1. K3Pb2Cl8 [P-1]: r²SCAN+rVV10 (remark: the magnetic order is undecided) net magnetic moment μ 0.00 Bohr magnetons per atom
2. Ba2Ca2Mn3O9 [Imm2]: DFT (r2SCAN) net magnetic moment μ 0.00 Bohr magnetons per atom
3. BaNiRuAs2 [I-4m2]: DFT (r2SCAN) (remark: the magnetic order is undecided) net magnetic moment μ 0.10 Bohr magnetons per atom
4. ordered W0.5Mo0.5Ni2Ir [P4/mmm]: DFT (r2SCAN) net magnetic moment μ 0.00 Bohr magnetons per atom
5. Li2FeAuAs2 [P-4m2]: DFT (r2SCAN) net magnetic moment μ 0.00 Bohr magnetons per atom
6. RbMoF4 [P4/mbm]: DFT (r2SCAN) net magnetic moment μ 0.00 Bohr magnetons per atom
7. Ti5BSb3 [P63/mcm]: DFT (r2SCAN) net magnetic moment μ 0.00 Bohr magnetons per atom
8. CsYZnSe3 [Cmcm]: DFT (r2SCAN) net magnetic moment μ 0.00 Bohr magnetons per atom
9. Mn16O31 [Fmm2]: r²SCAN+U (remark: the magnetic order is undecided) net magnetic moment μ 0.04 Bohr magnetons per atom
10. LuYRh4B4 [F222]: DFT (r2SCAN) net magnetic moment μ 0.00 Bohr magnetons per atom
11. BaZnSn2Se6 [P1]: HSEsol net magnetic moment μ 0.00 Bohr magnetons per atom
12. Ta4CrB3 [I4/mcm]: DFT (r2SCAN) net magnetic moment μ 0.00 Bohr magnetons per atom
13. Li3PO2F4 [Ama2]: hybrid DFT (HSE06) net magnetic moment μ 0.00 Bohr magnetons per atom
14. LiHS [Fdd2]: DFT (r2SCAN) net magnetic moment μ 0.00 Bohr magnetons per atom
15. Sc2WO5 [C2/c]: r²SCAN+U net magnetic moment μ 0.25 Bohr magnetons per atom
16. Mn3Co2NiAs3 [Amm2]: DFT (r2SCAN) net magnetic moment μ 1.09 Bohr magnetons per atom
17. ThS2 [P-3m1]: r²SCAN+rVV10 net magnetic moment μ 0.00 Bohr magnetons per atom
18. NaLi2AlF6 [R3]: DFT (r2SCAN) net magnetic moment μ 0.00 Bohr magnetons per atom
19. GdLuCu2Ge2 [P3m1]: DFT (r2SCAN) net magnetic moment μ 0.00 Bohr magnetons per atom
20. lead-zinc melilite (Pb2ZnSi2O7): DFT (r2SCAN) net magnetic moment μ 0.00 Bohr magnetons per atom
21. Ca2PtSn [F-43m]: DFT-PBE net magnetic moment μ 0.00 Bohr magnetons per atom
22. ThFe5 [P6/mmm]: DFT-PBE net magnetic moment μ 1.70 Bohr magnetons per atom
23. BaSmBi [I4/mmm]: DFT (r2SCAN) (remark: 4f moments left out) net magnetic moment μ 0.26 Bohr magnetons per atom
24. PON [Pmn21]: DFT (r2SCAN) net magnetic moment μ 0.00 Bohr magnetons per atom